Computed values

Q: What does r2SCAN meta-GGA give for TaNbRu2 (#123)?
A: The first-neighbor distance r(Ta–Ru) is 2.67 Å and the first-neighbor distance r(Nb–Ru) is 2.84 Å.

Task: estimate the r2SCAN+rVV10 result for Tl2HgIn2Cl6 (P-1).
Answer: first-neighbor distance r(In–Cl) 2.47 Å, first-neighbor distance r(Tl–Cl) 3.09 Å and first-neighbor distance r(Tl–Hg) 3.35 Å

Task: estimate the r2SCAN+rVV10 result for C16H14N2O2S (#2).
Answer: first-neighbor distance r(C–H) 1.08 Å, first-neighbor distance r(C–O) 1.23 Å, first-neighbor distance r(C–N) 1.33 Å, C–C nearest-neighbor distance 1.36 Å and first-neighbor distance r(C–S) 1.75 Å

Task: estimate the r2SCAN+rVV10 result for C7H7ClN2S (#2).
Answer: first-neighbor distance r(H–N) 1.01 Å, first-neighbor distance r(C–H) 1.08 Å, first-neighbor distance r(C–N) 1.33 Å, C–C nearest-neighbor distance 1.38 Å, first-neighbor distance r(C–S) 1.70 Å and first-neighbor distance r(C–Cl) 1.74 Å